{"compound": "VIn3O6", "space_group": "R3", "system": "ferromagnetic configuration", "method": "mBEEF", "net magnetic moment μ [μ_B/atom]": 0.2}
{"compound": "TiMoCo8Al2", "space_group": "P3m1", "method": "DFT-r2SCAN", "net magnetic moment μ [μ_B/atom]": 1.1}
{"compound": "CaCoO2", "space_group": "P4/mmm", "system": "at 4 GPa", "method": "DFT-PBEsol", "net magnetic moment μ [μ_B/atom]": 0.4}
{"compound": "LiCe2OsO6", "space_group": "P21/c", "method": "DFT-r2SCAN", "net magnetic moment μ [μ_B/atom]": 0.1}
{"compound": "LiTmNiSn", "space_group": "F-43m", "method": "PBEsol+SOC", "net magnetic moment μ [μ_B/atom]": 0.4}
{"compound": "Rb4RuO4", "space_group": "C2/m", "system": "fixed Cs4RuO4 cell", "method": "DFT-HSE06", "net magnetic moment μ [μ_B/atom]": 0.2}
{"compound": "Mn2Fe5Co", "space_group": "P4mm", "method": "DFT-r2SCAN", "net magnetic moment μ [μ_B/atom]": 2.7}
{"compound": "PbMoF6", "space_group": "P312", "system": "ε = +3% along [0001], all other strain components zero", "method": "DFT-PBEsol", "net magnetic moment μ [μ_B/atom]": 0.2}
{"compound": "UZn2Ge2", "space_group": "I4/mmm", "method": "r2SCAN+SOC", "net magnetic moment μ [μ_B/atom]": 0.4}
{"compound": "NaLi2CrF6", "space_group": "R-3", "method": "WC", "net magnetic moment μ [μ_B/atom]": 0.3}
{"compound": "ErSc2Ga4", "space_group": "I4/mmm", "method": "DFT-r2SCAN", "net magnetic moment μ [μ_B/atom]": 0.4}
{"compound": "Mn3AlB4", "space_group": "Pmmm", "system": "-2% biaxial strain in the (001) plane", "method": "DFT-PBEsol", "net magnetic moment μ [μ_B/atom]": 0.3}
{"compound": "Eu2CuAu3Sn4", "space_group": "C222", "method": "DFT-PBEsol", "net magnetic moment μ [μ_B/atom]": 1.4}
{"compound": "RuPtCoAl3", "space_group": "P4mm", "system": "under biaxial strain of -3% in the (001) plane", "method": "DFT-r2SCAN", "net magnetic moment μ [μ_B/atom]": 0.1}
{"compound": "CaRuPb2O6", "space_group": "R-3", "system": "+1.5% [1-100] uniaxial strain", "method": "DFT-r2SCAN", "net magnetic moment μ [μ_B/atom]": 0.2}
{"compound": "Co3Ag6Sn2Bi", "space_group": "P3m1", "method": "DFT-HSE06", "remark": "doubtful", "net magnetic moment μ [μ_B/atom]": 0.5}